DFT-HSE06 run on Ba5ZnIn2, (010)-oriented slab, about 7 Å thick (on the ordered crystal's own axes), with Sr for the outermost Ba finished: calculated VBM–CBM gap = 0.00 eV
HISS run on hexagonal Mn2Ge (P63/mmc), (10-10) face, 10.7 Å film finished: calculated VBM–CBM gap = 0.00 eV
HSE06+D3 run on monoclinic Hf3Se4Te2 (C2/m), two-dimensional crystal, 2 layers finished: calculated VBM–CBM gap = 0.56 eV
DFT (LDA) run on tetragonal KMoPO5Cl (P4/nmm), (100) face, 9.7 Å film (remark: doubtful: the gap is so narrow that the bands may be crossed or inverted) finished: calculated VBM–CBM gap = 0.05 eV
DFT-HSE06 run on cubic NbW3 (Fm-3m), (110) face, 4.5 Å film finished: calculated VBM–CBM gap = 0.00 eV
optB86b-vdW run on monoclinic Mo2S2SeTe (C2/m), two-dimensional crystal, 2 layers finished: calculated VBM–CBM gap = 1.21 eV
r2SCAN+rVV10 run on Ge2Si3C5 (Imm2), sheet, 2 layers finished: calculated VBM–CBM gap = 0.00 eV
DFT-HSE06 run on Hg3SSe2 (Cmc21), (100) surface, 19.2 Å film finished: calculated VBM–CBM gap = 0.78 eV
HSEsol run on Sn2SSe3 (Pmn21), sheet, 2 layers finished: calculated VBM–CBM gap = 1.40 eV
DFT-HSE06 run on hexagonal Sc2SnN (P63/mmc), (11-20) face, 8.2 Å film finished: calculated VBM–CBM gap = 0.00 eV
evGW0@r2SCAN run on monoclinic In3GaAl4SbAs7 (Pm) finished: calculated VBM–CBM gap = 0.92 eV
DFT-r2SCAN run on tetragonal RuRhPt2Al4 (P4mm) finished: calculated VBM–CBM gap = 0.00 eV
DFT-HSE06 run on monoclinic Ag2In2GeO6 (C2/m) finished: calculated VBM–CBM gap = 1.93 eV
DFT-PBEsol run on tetragonal CdSn3Se4 (P4/mmm), (110) face, 5.9 Å film finished: calculated VBM–CBM gap = 0.25 eV
DFT-HSE06 run on tetragonal MgNbPt2 (P4/mmm), (110) face, 4.0 Å film finished: calculated VBM–CBM gap = 0.00 eV
vdW-DF-C09 run on tetragonal CaIrP (I41md) finished: calculated VBM–CBM gap = 0.00 eV
r2SCAN+D3(BJ)-ATM run on tetragonal LaAuO (P4/nmm), (101) face, 10.6 Å film finished: calculated VBM–CBM gap = 0.99 eV
BEEF-vdW run on tetragonal Ru4Ir4Ni (I4/mmm), (001) face, 7.5 Å film finished: calculated VBM–CBM gap = 0.00 eV
DFT-HSE06 run on orthorhombic TlFeBr3 (Pnma) (remark: doubtful) finished: calculated VBM–CBM gap = 2.81 eV
sX-LDA run on NaLuSe2 (R-3m), (11-20) surface, 4.0 Å film finished: calculated VBM–CBM gap = 3.03 eV
sX-LDA run on monoclinic ZrPt2S2Se4 (Cm), two-dimensional crystal, 4 layers finished: calculated VBM–CBM gap = 0.92 eV
DFT-HSE06 run on MgLa3Al (Cmcm), (001) surface, 5.4 Å film finished: calculated VBM–CBM gap = 0.00 eV
DFT-PBEsol run on monoclinic ScPd8 (C2/m) finished: calculated VBM–CBM gap = 0.00 eV
TASK run on SrMgZn2 (R-3m) finished: calculated VBM–CBM gap = 0.00 eV
DFT-HSE06 run on tetragonal YHfIr2 (P4/mmm) finished: calculated VBM–CBM gap = 0.00 eV
sX-LDA run on Ba2In2AsP (Pmn21) finished: calculated VBM–CBM gap = 0.00 eV
DFT-PBEsol run on tetragonal Mg4Ag3Al (P4/mmm) finished: calculated VBM–CBM gap = 0.00 eV
DFT-HSE06 run on tetragonal BaPt4In6 (I-42m), (001) face, 5.0 Å film finished: calculated VBM–CBM gap = 0.00 eV
DFT-HSE06 run on Cs2Rb2RhO4 (Cm) finished: calculated VBM–CBM gap = 2.45 eV
PBEsol+DMFT run on orthorhombic CaCoS2 (Pmmn) finished: calculated VBM–CBM gap = 0.00 eV
HSEsol run on monoclinic ordered WSe0.5Te1.5 (Cm), two-dimensional crystal, 1 layer finished: calculated VBM–CBM gap = 1.58 eV
DFT-r2SCAN run on orthorhombic LaTi2B2 (Fmmm) finished: calculated VBM–CBM gap = 0.00 eV